Computed values

Formula  Space group  Case  Functional  Remark  Result
one lithium atom on an unsupported 1H-phase WS2 monolayer with one sulfur vacancy on the upper side  -  adsorption site on approach from below  r²SCAN+rVV10  -  QB(Li) 0.91 e; Hirshfeld-partitioned spin magnetization on Li 0.00 Bohr magnetons; total spin moment M_tot 1 Bohr magnetons; shortest Li-S distance 2.37 Å; shortest Li-W distance 3.01 Å
added Li atom in borophosphosilicate glass, 3 B + 2 P per 14 Si  -  q = +1, cell-to-cell mean  r²SCAN  the glass is a bond-switching model  Bader charge on the lithium (Li) atom before migration 0.93 e; total spin magnetic moment at the initial NEB endpoint 0 Bohr magnetons; dNN(Li) in the initial state of migration 1.86 Å; initial-state strain energy of the glass matrix for migration 0.45 eV
single Li impurity atom in a bond-switched amorphous SiO2 network at ordinary density  -  defect charge +1, energetically preferred site of each cell, arithmetic mean over cells  r²SCAN  the glass is a bond-switching model  QB(Li) 0.93 e; total spin moment M_tot 0 Bohr magnetons
Li interstitial in a-CaMgSi2O6  -  q = +1, cell-to-cell mean  r²SCAN  a learned potential made the glass  Bader charge on the lithium (Li) atom before migration 0.91 e; total spin magnetic moment at the initial NEB endpoint 0 Bohr magnetons; dNN(Li) in the initial state of migration 1.95 Å; initial-state strain energy of the glass matrix for migration 0.92 eV
Li/1H-WSe2 free-standing monolayer with two adjacent top-face Se monovacancies (one Li atom)  -  at its adsorption site for approach from above  r²SCAN+rVV10  -  QB(Li) 0.91 e; Hirshfeld-partitioned spin magnetization on Li 0.02 Bohr magnetons; total spin moment M_tot 1 Bohr magnetons; shortest Li-W distance 2.91 Å
TiAl3  I4/mmm, tetragonal  Li dopant on an Al site, lowest-energy inequivalent site  r²SCAN  -  net Bader charge of lithium 0.83 e; μ(Li) 0.0 Bohr magnetons; trace of the relaxation volume tensor 1.3 Å3; minimum Li-Ti distance 2.77 Å; minimum Li-Al distance 2.84 Å
ZnTe  F-43m, cubic  Li interstitial at the (111) ISF, net charge +1 e  r²SCAN  -  Q_Bader(Li), lowest-energy fault site 0.90 e; nearest-neighbor distance of Li at the most stable fault site 2.857 Å; net atomic charge of Li from Bader analysis, far from the fault 0.89 e; nearest-neighbor distance of Li far from the fault 2.779 Å
one extra Li atom in carbon-doped silicon oxide (SiCOH) with a 1:3 methyl-to-Si ratio  -  defect charge +1, energetically preferred site of each cell, arithmetic mean over cells  r²SCAN  the glass is a bond-switching model  QB(Li) 0.92 e; total spin moment M_tot 0 Bohr magnetons